Calculated properties

| Crystal | Space group | System | Theory | Remark | Result |
|---|---|---|---|---|---|
| wurtzite-derived TiZnN2 | - | - | r2SCANh | without LO-TO splitting | highest phonon wavenumber at q = 0 (without LO–TO splitting) 788 cm-1 |
| Mn5GeSi2 | No. 38 | - | r²SCAN | - | V/N 13.1 Å³ per atom |
| beta′-As2Te3 | No. 11 | - | Meep, on r2SCAN+rVV10 with the gap of HSE06 | - | 193 nm extinction ratio as a wire-grid polarizer 5.5 dB; wire-grid transmission for the passed polarisation at 193 nm 19 % |
| TaAl | Cmmm | - | G0W0@r2SCAN | - | inelastic lifetime τ of 2 eV electrons in the G0W0 approximation 9.5 fs; G₀W₀ IMFP for 2 eV electrons 7.2 nm; G₀W₀ IMFP for 5 eV electrons 1.6 nm; hot-hole lifetime at 2 eV (G0W0) 7.4 fs; G0W0 hole inelastic mean free path at 2 eV 3.5 nm |
| Y5SbSe4 | No. 71 | - | r2SCAN+rVV10 | - | bulk modulus K 81 GPa |
| ordered MgTe0.5Se0.5 | No. 160 | - | HSE | - | calculated electronic band gap 2.61 eV |
| VTi2O5 | No. 15 | - | Boltzmann equation in the hybrid HSE06 | - | relative weight of the Wigner coherence term in κ_lat at 300 K (BTE with the HSE06 hybrid functional) 7.08 %; HSE06 average phonon linewidth-to-frequency ratio at 300 K 2.2 % |
| PdSbTe | P213 | spin-orbit: if heavy | the Boltzmann equation for a metal (on r2SCAN's electron-phonon coupling, with PBEsol's spin-orbit correction) | - | r2SCAN electron-phonon resistivity at 300 K, SOC-corrected where applicable 32.46 μΩ·cm; phonon-limited resistivity along the most conductive direction at 300 K 32.46 μΩ·cm; ratio of the resistivity along the least conductive direction to that along the most conductive 1.00; electronic mean free path ℓ at T = 300 K from r²SCAN, with any spin–orbit coupling correction included 7.3 nm; Drude relaxation time at 300 K (r2SCAN, with any spin-orbit correction) 11.7 fs; r2SCAN square-wire resistivity ρ (w = 8 nm, T = 300 K, any SOC correction included) 65.2 μΩ·cm |
| Li2SiS3 | No. 36 | - | harmonic phonons in HSE06 (as a correction to r2SCAN's) | - | first moment of the normalized HSE06 phonon DOS 291 cm-1; harmonic ZPVE at the HSE06 level 54.1 meV/atom; minimum phonon frequency over cell-doubling q-points from HSE06 (negative values denote imaginary frequencies) 62 cm-1; upper limit of the phonon spectrum calculated with HSE06 642 cm-1; rms vibrational amplitude of lithium along a single axis at 0 K with the HSE06 hybrid functional 0.0962 angstrom; average force constant of lithium (HSE06) 42.7 N/m |
| ZrCu4Ag | F-43m | (110) surface | GGA-PBEsol | - | E_surf 1.99 J m-2 |
| (010) Al3Ba2Si surface | No. 25 | - | r²SCAN | - | E_surf 0.85 J m-2 |
| (001) Ru2Si surface | No. 62 | - | LDA | - | work function Φ 4.92 eV |